Formula & Space group & System & Method & Remark & Result \\
\hline
hexagonal SiC & P6$_{3}$mc & Sb_Si at the (4,1) SF on (0001), polytype 4H, Zhdanov indices listed towards the silicon face, defect charge +1, with respect to its bulk h site on whichever side of the polar fault is lower in energy & r²SCAN (VASP) & not checked against measurements; uncertain by about 0.005 eV from the potential step across the fault & E$_{site}$ at d = 0.3 Å from the fault center (cation-face side, cubic layer) 0.124 eV; segregation energy E$_{seg}$ (negative if favorable) in locally cubic stacking, 2.2 Å from the fault center on the anion-face side 0.052 eV; site energy at 2.8 Å from the fault center toward the cation face (hexagonal stacking) 0.137 eV; segregation energy E$_{seg}$ (negative if favorable) in locally cubic stacking, 4.7 Å from the fault center on the anion-face side 0.021 eV; segregation energy E$_{seg}$ (negative if favorable) in locally cubic stacking, 9.8 Å from the fault center on the anion-face side 0.026 eV \\
Ge & Fd-3m & Ga on Ge's site at the coherent twin boundary on (111), charge 0, with its carrier, as in a heavily doped crystal, relative to its site in the bulk & PBEsol on rescaled r²SCAN geometries (VASP) & not checked against measurements & segregation energy in a hexagonally stacked layer 1.2 Å from the fault centre 0.004 eV; E$_{seg}$ (cubic stacking, 2.1 Å from the fault midplane) 0.006 eV; E$_{seg}$ (cubic stacking, 4.5 Å from the fault midplane) -0.003 eV \\
cubic GaAs & F-43m & He_i at the (111) ESF, charge state 0, relative to its most stable bulk site & HSE06 on r²SCAN geometries (VASP) & not checked against measurements & relative energy of the site coordinated by 4 Ga, 0.4 Å from the fault centre towards the anion-terminated face 0.006 eV; relative energy of the site coordinated by 3 Ga and 3 As atoms, 3.2 Å from the fault centre towards the cation-terminated face -0.189 eV \\
cubic Si & Fd-3m & substitutional S solute on the Si site at a coherent (111) twin boundary, 0 charge state, referenced to the corresponding site in the bulk & r²SCAN (VASP) & not checked against measurements & segregation energy in a hexagonally stacked layer 1.2 Å from the fault centre 0.023 eV; E$_{seg}$ (cubic stacking, 2.0 Å from the fault midplane) -0.144 eV; E$_{seg}$ (cubic stacking, 4.3 Å from the fault midplane) 0.049 eV; E$_{seg}$ (cubic stacking, 5.1 Å from the fault midplane) 0.026 eV; E$_{seg}$ (cubic stacking, 7.5 Å from the fault midplane) -0.002 eV \\